Simulation summary

Crystal & Symmetry & System & Functional & Remark & Result \\
\hline
Ag atom dissolved interstitially in amorphous La₂O₃ & - & q = -1, E_F = E_g/2 above the VBM, average of the lowest-energy sites of all cells & DD-PBE0 on r2SCAN geometries & not checked against measurements; a learned potential made the glass; the glass settled further in some cells & formation energy with μ_Ag set to the energy of an isolated Ag atom -0.53 eV \\
silver (Ag) & Fm3̄m & vacancy-trapped carbon, C with 6 neighboring Ag, incl. vacancy formation, μ_C from diamond & PBEsol on rescaled r2SCAN geometries & not checked against measurements; a site further from the vacancy may bind it more & solution energy E_sol excluding zero-point energy 4.73 eV \\
RuTi & Pm3̄m & Mg_{Ru}, chemical-potential range limited by precipitation of the pure elements or by vacancies forming spontaneously, without other compounds as competing phases & optB86b-vdW on r2SCAN geometries & not checked against measurements & dissolution energy of Mg from bulk Mg (Ru-rich) 2.20 eV; dissolution energy of Mg from bulk Mg (Ti-rich) 0.67 eV \\
Nb2N & P-31m & interstitial C, most stable site, C taken from CH4 with release of H2 & r2SCAN+rVV10 on rescaled r2SCAN geometries & not checked against measurements; the lowest interstitial has a host atom off its site, which may take a high barrier to reach; in the undisturbed crystal it would dissolve less, bind to vacancies more strongly and perhaps move faster & solution energy E_sol excluding zero-point energy 0.61 eV; solution energy including r2SCAN zero-point energy 0.06 eV \\
iridium monosilicide (IrSi) & Pnma & argon trapped by the iridium vacancy, Ar at Ir vacancy, 1 Ir and 5 Si neighbours, host Si displaced off lattice sites, vacancy formation included, Ar gas and elemental Ir references & r2SCAN+rVV10 on rescaled r2SCAN geometries & not checked against measurements & solution energy E_sol excluding zero-point energy 7.67 eV; solution energy including r2SCAN zero-point energy 7.72 eV \\
rhodium aluminide (RhAl) & Pm3̄m & Os_{Al}, chemical-potential range limited by precipitation of the pure elements or by vacancies forming spontaneously, without other compounds as competing phases & RPBE on r2SCAN geometries & not checked against measurements & dissolution energy of Os from bulk Os (Rh-rich) 2.42 eV; dissolution energy of Os from bulk Os (Al-rich) 4.00 eV \\
trimolybdenum silicide (Mo₃Si) & Pm3̄n & Zr_{Si} & PBEsol on r2SCAN geometries & not checked against measurements & heat of solution of zirconium (references: bulk Zr and bulk Si) 2.78 eV \\
hafnium diboride (HfB₂) & P6/mmm & Mg_{Hf}, chemical-potential range limited by precipitation of the pure elements or by vacancies forming spontaneously, without other compounds as competing phases & r2SCAN & not checked against measurements; may not be converged with the cell's size & dissolution energy of Mg from bulk Mg (Hf-rich) 2.56 eV; dissolution energy of Mg from bulk Mg (B-rich) -0.65 eV \\
titanium (Ti) & P6₃/mmc & Cr_{Ti} & RPBE on r2SCAN geometries & not checked against measurements & Cr defect formation energy (reference: elemental bulk Cr) 0.72 eV \\
niobium disilicide (NbSi₂) & P6₂22 & W_{Si}, chemical-potential range limited by precipitation of the pure elements or by vacancies forming spontaneously, without other compounds as competing phases & optB86b-vdW on r2SCAN geometries & not checked against measurements & dissolution energy of W from bulk W (Nb-rich) 1.81 eV; dissolution energy of W from bulk W (Si-rich) 2.61 eV \\
amorphous HfAl2O5 & - & one triplet O2 molecule, at one cell's lowest site, centred 1.35 Å from the nearest atom of the undisturbed glass, closest contact O to Al 2.11 Å & PBE0-D3(BJ) on r2SCAN+rVV10 geometries & not checked against measurements; a learned potential made the glass; bonds of the glass change; the search can miss sites where the gas takes an electron or reacts & E_sol (vs. free gas, < 0 if bound) 1.70 eV \\
an extra Tl atom in porous organosilicate glass (SiCOH) with two methyl groups to three Si & - & charge +2, Fermi level at mid-gap, mean over cells' lowest sites & DD-PBE0 on r2SCAN geometries & not checked against measurements; the glass is a bond-switching model & formation energy with μ_Tl set to the energy of an isolated Tl atom 1.30 eV \\
cobalt monosilicide (CoSi) & P2₁3 & bromine trapped by the silicon vacancy, Br adjacent to 7 Co and 6 Si, including the cost of creating the Si vacancy, relative to gas-phase Br₂ and pure silicon & PBEsol on rescaled r2SCAN geometries & not checked against measurements & solution energy E_sol excluding zero-point energy 4.99 eV; solution energy including r2SCAN zero-point energy 5.01 eV \\
cobalt disilicide (CoSi₂) & Fm3̄m & Oᵢ, energetically preferred site: O bonded to 2 Si, host Co pushed off lattice sites, O from H₂O, H₂ released & r2SCAN & not checked against measurements & solution energy E_sol excluding zero-point energy 1.46 eV; ZPE-corrected solution energy 1.23 eV \\
Ni3Si & Pm-3m & Be on Si's site & RPBE on r2SCAN geometries & not checked against measurements & heat of solution of beryllium (references: bulk Be and bulk Si) 1.08 eV \\
tantalum (Ta) & Im3̄m & Li_{Ta} & r2SCAN & not checked against measurements & Li defect formation energy (reference: elemental bulk Li) 1.69 eV \\
an extra Zn atom in amorphous SiOCN with 11% H & - & charge +2, Fermi level at mid-gap, mean over cells' lowest sites & r2SCAN+rVV10 on r2SCAN geometries & not checked against measurements; the glass is a bond-switching model & solution energy with respect to elemental bulk Zn 3.10 eV; formation energy with μ_Zn set to the energy of an isolated Zn atom 1.41 eV \\
palladium silicide (Pd₂Si) & P6̄2m & Mo_{Si}, lowest-energy inequivalent site & PBEsol on r2SCAN geometries & not checked against measurements & heat of solution of molybdenum (references: bulk Mo and bulk Si) 3.73 eV \\
ZrSi2 & Cmcm & interstitial Mo & PBEsol on r2SCAN geometries & not checked against measurements & Mo defect formation energy (reference: elemental bulk Mo) 1.59 eV \\
titanium diboride (TiB₂) & P6/mmm & Osᵢ & optB86b-vdW on r2SCAN geometries & not checked against measurements; may not be converged with the cell's size; it pushes an atom of B off its site & Os defect formation energy (reference: elemental bulk Os) 11.52 eV \\
HfC & Fm-3m & interstitial Pd & optB86b-vdW on r2SCAN geometries & not checked against measurements; it pushes an atom of C off its site & Pd defect formation energy (reference: elemental bulk Pd) 6.94 eV \\
Ta2N & P-31m & interstitial V & PBEsol on r2SCAN geometries & not checked against measurements & V defect formation energy (reference: elemental bulk V) 6.61 eV \\
an extra Ir atom in amorphous Si4O5N2 & - & charge +3, Fermi level at mid-gap, mean over cells' lowest sites & DD-PBE0 on r2SCAN geometries & not checked against measurements; a learned potential made the glass & formation energy with μ_Ir set to the energy of an isolated Ir atom 2.20 eV \\
VN & P-6m2 & Sn on N's site & r2SCAN & not checked against measurements & Sn impurity formation energy, referenced to bulk Sn and N₂ 12.95 eV \\
Cr atom dissolved interstitially in amorphous Si₃N₄ & - & q = +3, E_F = E_g/2 above the VBM, average of the lowest-energy sites of all cells & r2SCAN+rVV10 on r2SCAN geometries & not checked against measurements; a learned potential made the glass; the guest binds to a flaw of the glass in some cells; the glass settled further in some cells & solution energy with respect to elemental bulk Cr 2.25 eV; formation energy with μ_Cr set to the energy of an isolated Cr atom -1.50 eV \\
titanium disilicide (TiSi₂) & Cmcm & Iᵢ, energetically most favorable site, I dislodges Si and takes its place, 6 Ti and 9 Si around I, host Si moved off regular sites, for HI decomposing to dissolved I and free H₂ & r2SCAN+rVV10 on rescaled r2SCAN geometries & not checked against measurements; the lowest interstitial has a host atom off its site, which may take a high barrier to reach; the small cell strains the interstitial, raising its energy & solution energy E_sol excluding zero-point energy 8.63 eV; solution energy including r2SCAN zero-point energy 8.64 eV \\
ScAl & Pm3̄m & Ni_{Al} & RPBE on r2SCAN geometries & not checked against measurements & heat of solution of nickel (references: bulk Ni and bulk Al) 0.11 eV \\
molybdenum disilicide (MoSi₂) & I4/mmm & Mg_{Mo} & PBEsol on r2SCAN geometries & not checked against measurements; may not be converged with the cell's size & heat of solution of magnesium (references: bulk Mg and bulk Mo) 3.41 eV \\
titanium monosilicide (TiSi) & Pnma & argon trapped by the titanium vacancy, Ar neighbors: 7 Si + 4 Ti, incl. vacancy formation energy, μ(Ar) from Ar(g), μ(Ti) from elemental Ti & RPBE on rescaled r2SCAN geometries & not checked against measurements & solution energy E_sol excluding zero-point energy 9.04 eV; solution energy including r2SCAN zero-point energy 9.08 eV \\
titanium carbide (TiC) & Fm3̄m & Sb_{C} & PBEsol on r2SCAN geometries & not checked against measurements & solution energy of Sb relative to bulk Sb and diamond 6.29 eV \\
Ni₂Al₃ & P3̄m1 & Ca_{Ni} & PBEsol on r2SCAN geometries & not checked against measurements & heat of solution of calcium (references: bulk Ca and bulk Ni) 4.57 eV \\
HfN & Fm-3m & Os on N's site, rich limits set by the pure elements or spontaneous vacancies, ignoring other compounds & optB86b-vdW on r2SCAN geometries & not checked against measurements & dissolution energy of Os from bulk Os (Hf-rich) 5.02 eV; dissolution energy of Os from bulk Os (N-rich) 6.68 eV \\